{"formula": "SnPb3S2Se2", "case": "nanosheet", "xc": "rSCAN", "remark": "doubtful: it includes the strain energy of another functional's geometry", "mixing energy relative to isostructural Sn2SSe and Pb2SSe sheets [meV per atom]": -1.053}
{"formula": "SnPbSSe", "case": "nanosheet", "xc": "DFT (PBEsol)", "mixing energy relative to isostructural Sn2SSe and Pb2SSe sheets [meV per atom]": -0.503}
{"formula": "Sn3PbS2Se2", "case": "nanosheet", "xc": "DFT (PBEsol)", "mixing energy relative to isostructural Sn2SSe and Pb2SSe sheets [meV per atom]": 6.387}